hP12-WB₂, substitutional Bi on the W site (BiW), 1 in 16 by r²SCAN → DOS near EF (about ±0.4 eV) 0.270 states/eV per atom